Simulation summary

Crystal	Space group	Functional	Elastic constant C44 [GPa]	Poisson's ratio (Hill average)	Longitudinal speed of sound in a polycrystal [km/s]	Transverse speed of sound in a polycrystal [km/s]	Elastic Debye temperature [K]
N6 Ta3 Ti1 V2	P6̄, hexagonal	PET-OMAD-S (machine-learned potential)	175.9	0.254	6.868	3.947	599.8
Cu1 La1 Mg1 P2	P3m1, trigonal	PET-MAD-S 1.6 (machine-learned potential)	40.94	0.258	5.314	3.035	365.9